DFT results

Task: estimate the HSE06 ΔSCF on r2SCAN+rVV10 geometries result for a Si atom (bonded to 4 Cl, and to 2 N of the surface) of intact adsorbed SiCl4 on (101̄0) face of beta-Si₃N₄ bearing 4.5 NH₂ and 4.5 NH species per square nanometre (coverage 0.76 per nm²) (remark: not checked against measurements).
Answer: silicon 2p3/2 core-electron binding energy shift (ΔCEBE) from Si bonded to 4 Cl in gaseous SiCl₄ -3.29 eV

Task: estimate the HSE06 result for a defect pair of a substitutional B impurity and a substitutional Ga impurity (B_Si–Ga_Si) in diamond cubic silicon (net spin 1 μB at charge -1 and 0 μB at charge -2) (remark: the pair isn't bound at some charges; such energies were too low in their lab check).
Answer: Eem for electron capture at q = -1 (vertical, if radiative) 0.52 eV and vertical optical ionization energy, hole to the valence band, initial charge state -1 0.62 eV

Task: estimate the rev-vdW-DF2//r2SCAN+rVV10 result for the reaction O-SnI3* + H2O → O-SnI2(OH)* + HI (co-reactant's ligand exchange; following O-H* + SnI4 → O-SnI3* + HI; the grafted Sn is bonded to one O of the surface) on α-cristobalite SiO₂(101) slab with 4.9 single Si–OH groups per square nanometer of surface (1.63 nm² cell) (remark: not checked against measurements).
Answer: energy of adsorption of the unreacted species (exothermic taken as negative) -0.70 eV, E_rxn (non-interacting reactants to non-interacting products) 0.66 eV, pre-desorption reaction energy E_rxn (vs. separated reactants) 0.26 eV and desorption energy of the gas-phase product 0.40 eV

Q: What does r2SCAN give for Ta replacing Si at the coincidence heterointerface of the tetragonal polymorph of MoSi₂, (110) face, and the Ti-terminated (111) face of TiN (most stable site, one solute atom per 0.71 nm², matched at 4:9 surface cells, rotated by 0.1°, TiN strained by 0.9% and 0.6%) (remark: an idealized interface, with no sites tried inside the TiN)?
A: The Voronoi cell volume of the Ta solute is 15.0 Å3.

Q: What does r2SCAN+rVV10 give for an unsupported (100) nanosheet comprising 6 cationic layers of orthorhombic Pca21-HfO₂ (polar axis c, with 1 × (3 O replaced by 2 N) on each face per 25 Å² cell) (remark: not checked against measurements; the bare film is only metastable)?
A: The oxygen-to-nitrogen exchange reaction energy of the bare film with NH₃, evolving H₂O, per 3 O replaced by 2 N (negative when favoured) is 5.483 eV and the ionisation energy minus that of the adsorbate-free film (taken from the bulk valence band edge, mean of both sides) is 0.20 eV.

Q: What does transition-state theory with Eckart tunneling on ωB97M-V//ωB97X-D3(BJ) give for the gas-phase protolysis NiCp(NO) + HCOOH → Ni(HCOO)(NO) + CpH (remark: this method missed its lab check on rates; spin-contaminated; part of the path wasn't followed, so the barrier may be higher)?
A: The decadic logarithm of the fraction of reactive collisions in the infinite-pressure limit at 100 °C is -14.0, the decadic logarithm of the fraction of reactive collisions in the infinite-pressure limit at 200 °C is -11.9, the decadic logarithm of the fraction of reactive collisions in the infinite-pressure limit at 300 °C is -10.5 and the decadic logarithm of the fraction of reactive collisions in the infinite-pressure limit at 400 °C is -9.5.

Q: What does rev-vdW-DF2 give for the band of the Mo-F stretch of F bonded to Al and Mo (mixed with the Al-F stretch of F bonded to Al and Mo; the highest in wavenumber of 3 such; one mode per cell) at the reacting site after the step MoF6 → MoF5* + F* on bare Al(111) (1.1 nm² cell) (remark: such values missed their lab check in r2SCAN+rVV10; the product may have lower forms)?
A: The harmonic vibrational frequency is 370 cm-1.

Task: estimate the rev-vdW-DF2 result for the band of the C-C stretch of CH bonded to two C and Ru (mixed with the bend of CH bonded to two C and Ru; the highest in wavenumber of 4 such; 2 modes per cell) at the reacting site after the step RuCp2 → Ru(C5H5)* + C5H5* on Ru(0001), with a quarter layer of O in hcp hollows (2×2) (1.0 nm² cell) (remark: not checked against measurements; another conformer than in r2SCAN+rVV10; the product may have lower forms).
Answer: IR intensity per cell from the dynamic dipole normal to the surface 0.2 km/mol

Task: estimate the HSE06 on r2SCAN geometries result for an O atom (bonded to 2 In and 2 Ga; 3.44 Å from the defect) at an O vacancy (charge 0; the missing O was bonded to 2 In and 2 Ga; nearest metals In at 1.7 Å, Ga at 1.7 Å, In at 2.1 Å, Ga at 2.9 Å and Ga at 3.6 Å) in amorphous InGaO_x (In/Ga = 2/1) (remark: such values missed their lab check; a learned potential made the glass; includes a lasting rearrangement of the glass).
Answer: ¹⁷O quadrupolar coupling constant C_Q -3.56 MHz

Task: estimate the r2SCAN result for an In atom (bonded to 5 O; to 6 O without the defect; 2.58 Å from the defect) at an O vacancy (charge 0; the missing O was bonded to 1 In and 3 Zn; nearest metals Zn at 1.6 Å, Zn at 2.1 Å, Zn at 2.3 Å, In at 2.6 Å and Zn at 3.3 Å) in amorphous In-Zn oxide (In:Zn = 1:5) (remark: such values missed their lab check, which had only other elements; a learned potential made the glass).
Answer: ¹¹⁵In NMR quadrupolar coupling parameter C_Q 252 MHz and EFG asymmetry parameter η 0.50

Task: estimate the RPBE ΔSCF on r2SCAN+rVV10 geometries result for a surface Mo atom (bonded to H and 10 Mo, and to C of the adsorbate; 0.1 Å above the adsorbate-free surface's top heavy atom) beside intact adsorbed Ta(NtBu)(NEt2)3 on bare Mo(110) (coverage 0.65 per nm²) (remark: its lab check passed, but had no case like this).
Answer: Mo 3d5/2 binding energy (referenced to the Fermi level, calibrated to one measured line) 227.70 eV and Mo 3d5/2 relative binding energy (substrate line set to zero) -0.20 eV

Q: What does harmonic transition-state theory on r2SCAN+rVV10//rev-vdW-DF2 give for the reaction Ru(acac)2(CO)2* → Ru(acac)2(CO)* + CO* on Al-terminated RuAl(100) precovered with 11.2 H per nm² (1.61 nm² cell, acac: acetylacetonate) (remark: the same calculation in rev-vdW-DF2 missed its lab check on clean surfaces' barriers; any barrier to entering the layer is left out; may be too fast, as any rise to the separated fragments isn't counted)?
A: The log10 of the reactive sticking probability at 300 °C, assuming no blocking by the layer is 0.0.